Simulation summary

TiN(111) with a complete NH monolayer at the would-be N positions, surface N atom (bonded to H and 3 Ti, and to Ti of the adsorbate; donating an H bond to I; 0.1 Å above the adsorbate-free surface's top heavy atom; one of 2 alike) beside the adsorbed product of the step N-H* + TiI4 → N-TiI3* + HI, surface coverage 1.08 nm⁻² | RPBE ΔSCF on r2SCAN+rVV10 geometries (remark: its lab check passed, but had no case like this; an idealized termination; the product may have lower forms) | BE(N 1s) relative to the Fermi edge with single-line experimental calibration 396.93 eV | EB(N 1s) − EB(substrate N 1s) -0.28 eV
α-cristobalite SiO2(101) with 4.9 single silanols per nm², N atom (in C4H13N2O3Si; bonded to 2 C and Si; accepting an H bond from O) of the adsorbed product of the step O-SiH(NMe2)2* + O3 → O-Si(NMe2)2(OOOH)* (earlier: SiH(NMe2)3 binds at O-H and loses NMe2 as HNMe2), coverage 0.61 per nm² | PBEsol ΔSCF on r2SCAN+rVV10 geometries (remark: its lab check passed, but had no case like this; the product may have lower forms) | N 1s binding energy (referenced to the vacuum level of the adsorbate-free surface, calibrated to one measured line) 404.75 eV
bare (10-10) β-Si3N4, surface N atom (bonded to 3 Si; 2.1 Å below the adsorbate-free surface's top heavy atom) beside reacted AlMe3 (split into CH3Al (on N) and 2 × CH3 (on Si)), surface coverage 0.76 nm⁻² | PBEsol ΔSCF on r2SCAN+rVV10 geometries (remark: its lab check passed, but had no case like this; other products may be lower) | N 1s binding energy (referenced to the vacuum level of the adsorbate-free surface, calibrated to one measured line) 402.91 eV | EB(N 1s) − EB(substrate N 1s) -0.75 eV
monoclinic HfO2(010) between TiN(001) electrodes, N atom (bonded to 1 N at 1.40 Å and 4 Ti at 1.99 to 2.15 Å; 2.4 Å from the defect's centre; 0.4 Å into the electrode from the electrode's outer plane) at interstitial F (2.3 Å into the electrode from the electrode's outer plane) in a stack | r2SCAN ΔSCF (remark: atoms' shifts narrowly missed their lab check; one small model of the interface; the stack has a lower, rebuilt form; includes a wider rearrangement of the stack; atoms move off their sites) | N 1s CEBE (zero at EF, scale calibrated to one measured line) 398.08 eV | N 1s BE shift vs. the mean BE inside the defect-free electrode 1.04 eV
clean Co(0001), N atom (bonded to N) of intact adsorbed N2, surface coverage 1.19 nm⁻² | PBEsol ΔSCF on r2SCAN+rVV10 geometries | BE(N 1s) relative to the Fermi edge with single-line experimental calibration 398.81 eV
bare Cu2O(111) surface, N atom (bonded to 2 C and Hf, and to Cu of the surface; one of 2 alike) of intact adsorbed HfCp(NMe2)3, surface coverage 0.81 nm⁻² | PBEsol ΔSCF on r2SCAN+rVV10 geometries (remark: its lab check passed, but had no case like this; another termination may be more stable; the surface is metastable, as it has a lower form; partly dissociated, with a bond stretched by over 18%) | N 1s binding energy (referenced to the vacuum level of the adsorbate-free surface, calibrated to one measured line) 403.41 eV
amorphous Ta2O5 surface with OH at an areal density of 4.7 nm⁻², N atom (in C6H16HfN2; bonded to 2 C and Hf; one of 2 alike) of the adsorbed product of the step O-H* + O-Hf(NEtMe)3* → (O)2Hf(NEtMe)2* + HNEtMe (earlier: Hf(NEtMe)4 binds at O-H and loses NEtMe as HNEtMe), surface coverage 0.79 nm⁻² | r2SCAN ΔSCF on r2SCAN+rVV10 geometries (remark: its lab check passed, but had no case like this; one small patch, and a learned potential made the glass; the surface is metastable, as it has a lower form; the product may have lower forms) | N 1s binding energy (referenced to the vacuum level of the adsorbate-free surface, calibrated to one measured line) 402.43 eV
bare Cu(100), N atom (bonded to N, and to 2 Cu of the surface) of intact adsorbed N2O, coverage 0.99 per nm² | r2SCAN ΔSCF on r2SCAN+rVV10 geometries (remark: at best metastable, as a reacted form is lower) | BE(N 1s) relative to the Fermi edge with single-line experimental calibration 397.28 eV
amorphous Al2O3 film on amorphous In3GaZn2O8, added N atom (bonded to 1 Al at 1.80 Å, 1 Ga at 1.91 Å and 1 In at 2.10 Å; 0.1 Å into the amorphous In3GaZn2O8 from the interface) at an O vacancy with added N (charge -1; 0.1 Å into the amorphous In3GaZn2O8 from the interface) in a stack | PBEsol ΔSCF on HSE06 geometries (remark: atoms' shifts narrowly missed their lab check; one small model of the interface) | N 1s core-level binding energy referenced to the a-In3GaZn2O8 VBM (calibrated against one experimental line) 394.70 eV
pristine p(2×2)-reconstructed Ge(100) with buckled dimers, N atom (bonded to 3 C, and to Ge of the surface) of intact adsorbed NMe3, surface coverage 0.78 nm⁻² | PBEsol ΔSCF on r2SCAN+rVV10 geometries | N 1s binding energy (referenced to the vacuum level of the adsorbate-free surface, calibrated to one measured line) 405.68 eV
hydroxylated (111) surface of bixbyite-type In2O3 with a bridging OH coverage of 3.4 nm⁻², N atom (in H3N2; bonded to H and N, and to 2 In of the surface) of the adsorbed product of the step OH* + N2H4 → NHNH2* + H2O, surface coverage 0.56 nm⁻² | HSE06 ΔSCF on r2SCAN+rVV10 geometries (remark: the product may have lower forms) | N 1s binding energy (referenced to the vacuum level of the adsorbate-free surface, calibrated to one measured line) 403.36 eV
aminated monoclinic HfO2(001) with 3.8 × 10¹⁴ cm⁻² bridging NH2 and 3.8 × 10¹⁴ cm⁻² bridging OH, surface N atom (bonded to 2 H, O and Hf; donating an H bond to O; 0.1 Å above the adsorbate-free surface's top heavy atom) beside reacted XeF2 (split into Xe (with no bond to the surface) and 2 × F (on Hf)), surface coverage 0.95 nm⁻² | PBEsol ΔSCF on r2SCAN+rVV10 geometries (remark: its lab check passed, but had no case like this; the surface is metastable, as it has a lower form; other products may be lower; less sure, as electrons probably drifted into a level that the hole pulls down) | N 1s binding energy (referenced to the vacuum level of the adsorbate-free surface, calibrated to one measured line) 406.07 eV